Simulation summary

hydroxyl-covered monoclinic HfO₂(1̄11) with OH densities of 2.3 nm⁻² (terminal) and 2.3 nm⁻² (bridging), surface Hf atom (bonded to 6 O, and to Cl of the adsorbate; 1.6 Å below the adsorbate-free surface's top heavy atom; one of 2 alike) beside intact adsorbed TaCl5, adsorbed at an areal density of 0.76/nm²
functional: HSE06 ΔSCF on r2SCAN+rVV10 geometries
remark: its lab check passed, but had no case like this; its calibration, in a metal, may not carry over; a bond of the surface opens; less sure for a transition metal in a compound
core-level Hf 4f7/2 binding energy (from the vacuum level of the adsorbate-free surface, calibrated to one measured line): 21.54 eV